compound, symmetry, case, theory, remark, result
AgTaZr, P4/nmm, -, rev-vdW-DF2, -, volume 19 Å³/atom
ordered TiS1.5Se0.5, P-3m1, -, r2SCAN+D3(BJ), -, density 3.791 g/cm³; mean distance to the nearest neighbour 2.438 Å; lattice constant a 6.862 Å; lattice constant c 5.819 Å; mean distance from the Ti site to its 6 nearest neighbours 2.448 Å
Ru3Ti, P63/mmc, -, DFT-PBEsol, without LO-TO splitting, highest zone-center phonon frequency 252 cm-1
Bi2ZnCaBa, Cmc21, under biaxial strain of +1.5% in the (001) plane, PET-OMAD-S+D3(BJ) (machine-learned potential), -, lowest optical phonon at the zone centre (negative if imaginary) 38.89 cm⁻¹
ordered Mg0.25Zn0.75S, P-43m, under biaxial strain of -4.5% in the (001) plane, DFT-PBEsol, -, "energy relative to the unstrained cell 23.28 meV/atom; mean in-plane stress, positive in tension -4.110 GPa"
CoFBr, P21/m, -, r2SCAN+rVV10, -, density 4.723 g/cm³; mean distance to the nearest neighbour 2.184 Å; lattice constant a 5.612 Å; lattice constant b 3.477 Å; lattice constant c 6.018 Å; β of the conventional cell 109.0 °
Ga2Al5As2Sb5, R3m, "+2.4% uniaxial strain along [0001], other dimensions held", Hartree-Fock, -, "energy relative to the unstrained cell 6.969 meV/atom; uniaxial stress, positive in tension 3.225 GPa"
MoGaO4F, P4/nmm, -, HSE12s, -, lowest optical phonon at the zone centre (negative if imaginary) -43.81 cm⁻¹
Ru2GeGa, P4/mmm, -, DFT-HSE06, -, density of states within about 0.2 eV of the Fermi level 0.178 states/eV per atom; mean Fermi velocity 10.04 10⁵ m/s
ZnMgTi2Sc4N2, I4/mmm, -, HISS, -, density of states within about 0.4 eV of the Fermi level 0.382 states/eV per atom; highest zone-centre vibration of the computed cell 565.3 cm⁻¹
GaNi2Co, P4/mmm, -, DFT-PBEsol, -, net magnetic moment 0.5 μB/atom
Ga5InNPAs4, Pmm2, -, DFT-PBEsol, -, formation energy -0.3 eV/atom
MgB2SeS3, Cm, -, DFT-r2SCAN, -, mean electron effective mass 0.59 m_e
InZnSrGe2, Imm2, -, DFT-r2SCAN, -, density 5.961 g/cm³; mean distance to the nearest neighbour 2.715 Å; lattice constant a 4.352 Å; lattice constant b 4.962 Å; lattice constant c 10.65 Å; mean distance from the Ge site to its first shell of neighbours 2.731 Å
CsRbHgTe, I-4m2, -, DFT-PBEsol, -, volume 40 Å³/atom
PtRu3Lu2, R-3m, -, DFT-HSE06, without LO-TO splitting, highest zone-center phonon frequency 264 cm-1
LaCa2Se3, Immm, -, DFT-HSE06, -, elastic Debye temperature 301.2 K
CdZn5MgO7, Cm, -, DFT-r2SCAN, -, formation energy -1.7 eV/atom
ZnHg5Se2Te4, P3m1, -, DFT-r2SCAN, -, calculated band gap 0.0 eV
MnCo4Fe, P6/mmm, uniaxially strained by -1.2% along [0001], DFT (LDA), doubtful, density of states within about 0.2 eV of the Fermi level 1.271 states/eV per atom; spin polarisation near the Fermi level -25.63 %; largest spin moment on one atom 2.295 μB
W4ZrSc, F-43m, -2.25% biaxial (111) strain at constant perpendicular cell length, DFT (LDA), -, density of states within about 0.2 eV of the Fermi level 0.645 states/eV per atom
PdCo2Mn, P4mm, -, PET-OMat-S (machine-learned potential), -, bulk modulus 157 GPa
Ru2MoNb3, Cmmm, -, DFT-r2SCAN, -, longest distance from Nb to its first shell of neighbours 3.183 Å
YMgCa2, P4mm, -, HISS+SOC, -, calculated band gap 0.0 eV
NbHfC2, R-3m, under biaxial strain of +3% in the (11-20) plane, rSCAN, -, mean Fermi velocity 6.256 10⁵ m/s
Y6Si3TeS2, C2/m, -, DFT-HSE06, -, density of states within about 0.4 eV of the Fermi level 0.183 states/eV per atom; highest zone-centre vibration of the computed cell 291.7 cm⁻¹; energy of mixing from Y2SiTe and Y2SiS in the P4/mmm structure 8.700 meV/atom
InYSTe, R3m, -, DFT-PBEsol, -, elastic Debye temperature 192.9 K
tetragonal KN3, -, -, DFT-HSE06, -, calculated band gap 5.6 eV
CoIr3, Pm-3m, at the lattice parameters of Ir3Rh, DFT-HSE06, -, density of states within about 0.2 eV of the Fermi level 0.668 states/eV per atom; spin polarisation near the Fermi level -16.53 %; largest spin moment on one atom 2.368 μB
Al4BAs5, R3m, -, PET-OMat-S (machine-learned potential), -, bulk modulus 72 GPa
AlCuPdIr, F-43m, -, DFT-HSE06, -, elastic constant C44 115.6 GPa; Poisson's ratio (Hill average) 0.323; longitudinal speed of sound in a polycrystal 5.131 km/s; transverse speed of sound in a polycrystal 2.625 km/s; elastic Debye temperature 369.3 K
ordered InSe0.75S0.25, R3m, -, rVV10, without LO-TO splitting, highest zone-center phonon frequency 246 cm-1